{"formula": "SrRuP", "sg": "P4/nmm", "case": "neutral P vacancy, relative to the pure elements, supercell of 24 atoms", "xc": "vdW-DF3-opt2", "remark": "doubtful: it includes the strain energy of another functional's geometry", "formation energy E_f [eV]": 4.76}
{"formula": "(11-20)-oriented CaMg5As4 surface", "sg": "P-3m1", "case": "4.3 Å thick layer", "xc": "HSE06 hybrid DFT", "calculated smallest valence-to-conduction band gap at the same k-point [eV]": 1.804}
{"formula": "Pb3SnSSe3", "sg": "Cm", "xc": "r2SCAN+rVV10+SOC", "remark": "doubtful: it includes the strain energy of another functional's geometry", "formation energy [eV atom⁻¹]": -0.54}
{"formula": "Mg6IrPd2", "sg": "P-3m1", "xc": "AM05", "N(E) within ~0.4 eV of E_F [states/eV per atom]": 0.351}